According to HSE, ordered Ba0.5Ca0.5CO3 [R-3] has a calculated E_g (direct) of 6.69 eV.
According to r²SCAN, LiBa [Pm-3m] has a ρ of 2.71 g cm⁻³, a cohesion energy of 1.79 eV/atom and a N(E_F) of 1.45 per eV per atom.
According to r2SCAN+D4, PN3S2Cl4 [P21/m] has a calculated band gap of 2.84 eV.
At the r2SCAN+rVV10 level, Cs2AuBi [Cmme] shows a ρ of 6.37 g cm⁻³, an E_hull (compound itself excluded from the hull) of 27 meV/atom and a cohesion energy of 2.49 eV/atom.
At the r²SCAN level, Ba4Pa2O9 [P63/mmc] shows a ΔE_f of -3.32 eV/atom.
At the r²SCAN level, Pb2CuGe2O7 [C2/c] shows an E_hull (compound itself excluded from the hull) of 57 meV/atom.
According to r2SCAN+D4, Pt2GaI7 [I41] has an atomic volume of 38.9 Å³ per atom.
At the r²SCAN level, Ba2MnV2O7 [P-421m] shows a ΔE_f of -2.76 eV/atom.
According to r2SCAN+U, Ni3Mn2O6 [C2] has a net spin moment of 0.55 μ_B/atom.
At the r²SCAN level, magnesium nickel hydride [I-42m] shows an ion-clamped dielectric constant (r²SCAN) of 6.98.
According to r²SCAN, KFe2As2 [I4/mmm] has a largest atomic magnetic moment of 2.94 μ_B, a magnetisation μ_0M of 0.00 T and an energetic preference for ferromagnetism over the lowest-lying alternative ordering of -374 meV per magnetic atom.
According to r2SCAN+U, serrabrancaite (MnPO4·H2O) has a current spin polarization along the optimal direction of 0.0 %, a largest altermagnetic splitting between spin-up and spin-down bands of 0.00 eV, an average altermagnetic spin splitting of 0.000 eV and an altermagnetic (AM) stabilisation energy ΔE = min(E_non-AM) − min(E_AM) of -4.2 meV per magnetic atom.
At the evGW0 from PBE level, Li2SnSe3 [P-31m] shows a lowest direct quasiparticle bandgap at the evGW₀ level of 1.81 eV.
According to r2SCAN+D4, ZrGeTe4 [Cmc21] has a ΔE_f of -0.60 eV/atom.
As measured, YCo (amorphous) has a saturation moment per atom of 0.3 μB (film, 4.2 K). At the r²SCAN level, YCo [P63/mmc] shows a net spin moment of 0.00 μ_B/atom.
According to r²SCAN, In3S5 [P-1] has a calculated E_g (direct) of 0.83 eV.